| formula | system | theory | remark | first-neighbour distance of the Ag atom [Å] |
|---|---|---|---|---|
| an extra Ag atom in hydrogenated amorphous silicon, with 10% H | charge +1, mean over cells' lowest sites | r²SCAN | this method missed its lab check; a learned potential made the glass | 2.26 |